Simulation summary

NiGa2Se4 in P-42m, tetragonal by WC → D(E) averaged from about 0.2 eV below to about 0.2 eV above E_F 0.562 states/eV per atom, spin polarization ratio near the Fermi energy -44.42 %, maximum site-projected spin moment 1.085 μB
CrB4 in Immm, +1.6% uniaxial strain along [100] by HSE06 → D(E) averaged from about 0.2 eV below to about 0.2 eV above E_F 0.079 states/eV per atom, elastic strain energy 2.818 meV per atom, longitudinal stress in uniaxial tension (+) or compression (−) 7.624 GPa
Ba2IrPtO6 in Fm-3m, cubic by r2SCAN (remark: not the ground state; doubtful) → D(E) averaged from about 0.2 eV below to about 0.2 eV above E_F 0.583 states/eV per atom
Au4Ag2ZnCd in I4/mmm, +3% uniaxial strain along [110] by SCAN+rVV10 → D(E) averaged from about 0.2 eV below to about 0.2 eV above E_F 0.280 states/eV per atom
ZrAuGe2 in P4/nmm, tetragonal by r2SCAN → D(E) averaged from about 0.2 eV below to about 0.2 eV above E_F 0.412 states/eV per atom
Hf2PdIn in P4/mmm, on the lattice of Hf2CuIn by PBEsol → D(E) averaged from about 0.2 eV below to about 0.2 eV above E_F 0.756 states/eV per atom, ⟨v_F⟩ 3.956 10⁵ m/s, free-carrier plasma energy averaged over all directions 4.620 eV, in-plane Drude plasma frequency 4.573 eV, c-axis unscreened plasma energy 4.713 eV, directionally averaged resistivity–mean free path product 11.70 10⁻¹⁶ Ω m²
ordered GaTe0.5Se0.5 in R-3m, rhombohedral, +4.5% shear deformation between [11-20] and [1-100] by optB86b-vdW → D(E) averaged from about 0.2 eV below to about 0.2 eV above E_F 0.401 states/eV per atom, ⟨v_F⟩ 9.312 10⁵ m/s
TaPt5 in Cmmm, at 8 GPa by HSE06 → D(E) averaged from about 0.2 eV below to about 0.2 eV above E_F 0.544 states/eV per atom
rutile RuO2, +3.6% shear deformation between [110] and [001] by MVS → D(E) averaged from about 0.2 eV below to about 0.2 eV above E_F 0.552 states/eV per atom
WRuIr2 in I-4m2, tetragonal, in the unit cell of WRuNi2 by LDA → D(E) averaged from about 0.2 eV below to about 0.2 eV above E_F 0.627 states/eV per atom, ⟨v_F⟩ 5.752 10⁵ m/s
Rh3CoGa2 in P-3m1, trigonal by HSE06 → D(E) averaged from about 0.2 eV below to about 0.2 eV above E_F 0.175 states/eV per atom, spin polarization ratio near the Fermi energy -7.84 %, maximum site-projected spin moment 2.396 μB
BaAu2Ga2 in I4/mmm, tetragonal, +2.25% uniaxial deformation along [001] by LDA → D(E) averaged from about 0.2 eV below to about 0.2 eV above E_F 0.569 states/eV per atom, elastic strain energy 1.419 meV per atom, longitudinal stress in uniaxial tension (+) or compression (−) 0.902 GPa